First-principles data

r²SCAN gives V4AuGa (space group Cmmm) a states at Fermi level with spin-orbit coupling of 0.89 per eV per atom.
r²SCAN gives intermetallic Sr2AgAu6Ga (space group C2/m) an interband ε2 (0.5 eV) of 75, an interband ε2 (0.75 eV) of 37, an interband ε2 (1 eV) of 26, an interband ε2 (1.25 eV) of 25, an interband ε2 (1.5 eV) of 20 and an interband ε2 (2 eV) of 16.
r²SCAN gives ScTiZnGa (space group F-43m) an electrons per atom (filled shells, Sc 3d) of 2.1, a band centre from the Fermi level (filled shells, Sc 3d) of -2.06 eV, an electrons per atom (filled shells, Ti 3d) of 3.0, a band centre from the Fermi level (filled shells, Ti 3d) of -1.57 eV, an electrons per atom (filled shells, Zn 3d) of 9.9 and a band centre from the Fermi level (filled shells, Zn 3d) of -7.67 eV.
r²SCAN gives the potassium copper fluoride KCu2F5 (space group C2/c) a distance to the next valence band of its spin of 0.55 eV.